Simulation summary

| crystal | symmetry | theory | magnetization M [μB per atom] |
|---|---|---|---|
| NaLi5Mo2Te3Se4 | P312 | r2SCAN+rVV10 | 0.00 |
| Sc₇O₆N₃ | P3̄1m, No. 162 | DFT (r2SCAN) | 0.00 |
| SbBO₃ | P2₁/c, No. 14 | DFT (r2SCAN) | 0.00 |
| LiHfPd | P4/nmm | DFT (r2SCAN) | 0.00 |
| BiCuF₈ | P2₁/c, No. 14 | HSE06+D3 | 0.00 |
| Ba₂ZnHfGeO₃ | P4/nmm, No. 129 | DFT (r2SCAN) | 0.00 |
| Al₈CO₄N₄ | P1, No. 1 | DFT (r2SCAN) | 0.00 |
| SiOS | Pnma, No. 62 | rev-vdW-DF2 | 0.00 |
| Be₄ThO₆ | I4̄2m, No. 121 | DFT (r2SCAN) | 0.00 |
| Cu₄SiP₈ | I4₁/a, No. 88 | hybrid DFT (HSE06) | 0.00 |
| CrSn₂O₄(PO₄)₂ | P1̄, No. 2 | r2SCAN+rVV10 | 0.00 |
| MgAlB₄ | P6/mmm, No. 191 | r2SCAN+rVV10 | 0.00 |
| Ti₂(CN₂)N₂ | I4/mmm, No. 139 | DFT (r2SCAN) | 0.00 |
| ScGeTe | P4/nmm, No. 129 | DFT (r2SCAN) | 0.00 |
| Sr2InTaO6 | P21/c | hybrid DFT (HSE06) | 0.00 |
| Zr2NiSi4SbTe | I4mm | DFT (r2SCAN) | 0.00 |
| SnGe₄Si₃ | P6₃mc, No. 186 | r2SCAN+rVV10 | 0.00 |
| Zr2Ge3 | Pmmn | DFT (r2SCAN) | 0.00 |
| InGa₂Al₃As₆ | P31m, No. 157 | DFT (r2SCAN) | 0.00 |
| yttrium dialuminide (YAl₂) | P6/mmm, No. 191 | DFT (r2SCAN) | 0.00 |
| Si₆P₂S₉ | C2, No. 5 | hybrid DFT (HSE06) | 0.00 |
| (SF6)(F2) | R-3 | r2SCAN+rVV10 | 0.00 |
| Th₄Co₅AlSi₁₄ | I4, No. 79 | DFT (r2SCAN) | 0.00 |
| Re3Ni2Ir | Pmma | DFT (r2SCAN) | 0.00 |